First-principles data

At the DFT-LDA level, Nb₂CoPtGe₂ (Pmc2₁) (remark: doubtful: it includes the strain energy of another functional's geometry) shows a mixing enthalpy with respect to Pnma NbCoGe and Pnma NbPtGe of -4.361 meV atom⁻¹.
According to HISS, an Al substitutional on Sn (Al_Sn) in Hf₂ZrSnSe₈ (P3m1) (1 in 4) (remark: doubtful) has a net spin magnetisation per cell of 1 Bohr magnetons.
According to r2SCAN-L, SnPb5SeTe2S3 (Pm) (remark: doubtful: it includes the strain energy of another functional's geometry) has a heat of formation of -0.55 eV per atom.
According to rev-vdW-DF2, PdAgZn2 (Fm-3m) has a density of states within about 0.2 eV of the Fermi energy of 0.304 states/eV per atom and an average electron speed at the Fermi level of 11.64 10⁵ m/s.
According to MACE-MPA-0 (machine-learned potential), Sc5Bi2Sb2Te (C2/m) has a polycrystalline shear modulus in the Voigt-Reuss-Hill approximation of 39.13 GPa, an E_Hill of 96.95 GPa, a maximum phonon frequency at Γ (simulation cell) of 193.7 cm⁻¹, a mixing enthalpy with respect to I4/m Sc₅Bi₄Te and I4/m Sc₅Sb₄Te of 1.178 meV atom⁻¹, a Voigt-Reuss-Hill Poisson ratio ν_VRH of 0.239 and a longitudinal acoustic velocity (polycrystalline average) of 4.221 km/s.
At the HISS level, CoNi₃Cu₁₀ (C2) (remark: doubtful: it includes the strain energy of another functional's geometry) shows a mixing enthalpy with respect to Immm Co₂Cu₅ and Immm Ni₂Cu₅ of -12.02 meV atom⁻¹.
According to PET-OMat-S (machine-learned potential), the (001) surface of LaNiGe2 (Pnma) (10.5 Å film) has a surface energy σ of 0.99 J/m^2.
According to DFT (PBEsol), a (10-11) film of LaCu2P2 (about 12 Å thick (on the ordered crystal's own axes), with Gd for the outermost La) has a work function φ of 4.41 eV.
At the mBEEF level, a neutral Zn vacancy defect (v_Zn) (next to 12 Zn) in RhZn₇ (Fm-3m) (32-atom cell, Rh-rich) (remark: doubtful: it includes the strain energy of another functional's geometry) shows a defect formation energy of -0.40 eV.
At the r2SCAN meta-GGA level, Sr₂RhAuC (P4/mmm) shows a C33 of 305.2 GPa, a C44 of 15.06 GPa, a Voigt-Reuss-Hill Poisson ratio ν_VRH of 0.290, a longitudinal acoustic velocity (polycrystalline average) of 4.014 km/s, a polycrystalline transverse sound velocity of 2.183 km/s and a θ_D^el of 254.8 K.
According to DFT (PBEsol), the (110) face of TiAuAl (I4mm) (10.4 Å film) has a density of states within about 0.2 eV of the Fermi energy of 0.792 states/eV per atom.
At the HSE06 hybrid DFT level, ScIrAl₂ (Cmcm) (remark: doubtful: it includes the strain energy of another functional's geometry) shows a heat of formation of -0.97 eV per atom.
According to r2SCAN meta-GGA, V₄CrMo₄ (C2/m) has a mean bond length at the Mo site for 8-fold coordination of 2.631 angstrom and a mean bond length at the Cr site for 8-fold coordination of 2.612 angstrom.
According to HSE06 hybrid DFT, a neutral C vacancy in Ta2W4CN5 (P3m1) (48-atom cell) has a density of states within about 0.4 eV of the Fermi energy of 0.261 states/eV per atom.
According to DFT (PBEsol), a Mg substitutional on Cd (Mg_Cd) in CdSnAsSb (Cc) (1 in 8) has a substitution energy of -0.58 eV.
At the GAM level, the (100) face of BaMg₅Pt₂ (Immm) (10.8 Å film) shows a work function φ of 3.22 eV.